Simulation summary

formula & system & functional & remark & result \\
\hline
Cu(iPr-amd) adsorbed on Al-terminated θ-CuAl2(001) precovered with 6.6 CH3 per nm² & 1.83 nm² cell, iPr-amd: N,N'-diisopropylacetamidinate & rev-vdW-DF2 & the surface itself rearranges; the layer rearranges into a higher form than its reference, and a lower one may exist & shortest Cu_ads–Cu_surf distance 2.35 Å; minimum adsorbate–surface Cu–Al distance 2.52 Å; minimum adsorbate–surface N–Al distance 1.94 Å; r$_{max}$(C–C), adsorbate-internal bonds 1.54 Å; intra-adsorbate Cu–N bond length 1.93 Å; d$_{max}$(C-N) within the adsorbate 1.49 Å \\
Cu(CH3N(CH3)CH2C(CH3)O)(dmap) adsorbed on Cu(111) & dmap: 1-dimethylamino-2-propoxide & rev-vdW-DF2 & - & shortest Cu_ads–Cu_surf distance 2.42 Å; minimum adsorbate–surface O–Cu distance 2.02 Å; r$_{max}$(C–C), adsorbate-internal bonds 1.53 Å; d$_{max}$(C-O) within the adsorbate 1.43 Å; intra-adsorbate Cu–N bond length 2.12 Å; d$_{max}$(C-N) within the adsorbate 1.48 Å \\